DFT results

Crystal, Symmetry, Case, Functional, Energy relative to the unstrained cell [meV/atom], "Mean in-plane stress, positive in tension [GPa]"
trigonal Te, P3121, +2% biaxial strain in the (0001) plane, PBE, 1.725, 0.393